First-principles data

We ran SCAN on Li2BaNb2O7 [I4/mmm] and found that its calculated electronic band gap is 1.95 eV.
When Sn4Ge2Se3Te3 [P2/m] (+1% biaxial strain in the (001) plane) is calculated with PET-MAD-S 1.6 (machine-learned potential), the total energy per atom referenced to zero strain is 1.191 meV atom⁻¹ and the average in-plane stress (tensile positive) is 0.665 GPa.
When TiMn2Mg [P4/mmm] is calculated with PBEsol+DMFT, the maximum PM-phase persistent d-shell moment is 2.086 μB and the maximum instantaneous local moment of a d shell is 2.700 μB.
When Ta3W2Mo4 [P-3m1] is calculated with EAM (force field), the lowest zone-centre optic mode frequency (negative when imaginary) is 98.38 1/cm.
When Ag2Fe3Ge [R-3m] is calculated with PET-OMat-S (machine-learned potential) (remark: not the ground state), the bulk modulus B0 is 113 GPa.
We ran hybrid DFT (HSE06) on MgZn3Hg2Te6 [C2] and found that its theoretical density is 6.047 g/cm3, its mean nearest-neighbour distance is 2.706 Å, its a-axis lattice constant is 6.306 Å, its cell parameter along the b axis is 19.11 Å, its unit-cell edge length c is 6.324 Å and its interaxial angle β in the conventional cell is 90.02 deg.
When Li3Ag2Cu [Amm2] is calculated with r²SCAN+rVV10, the calculated electronic band gap is 0.00 eV.
We ran DFT (r2SCAN) on Cd3Zn5S4Se4 [P3m1] (at 4 GPa) and found that its conduction-band effective mass is 0.17 m_e.